1. chalcopyrite ZnSiAs2 (space group I-42d), (110) surface: the study of adsorption in HSE06+D4 (starting from r2SCAN's structures) HSE06-D4 adsorption energy of CO -0.49 eV
2. F2Pd (space group Pa-3), (100)-oriented surface, slab: large: the study of adsorption in HSE06+D4 (starting from r2SCAN's structures) HSE06-D4 adsorption energy of CO -1.34 eV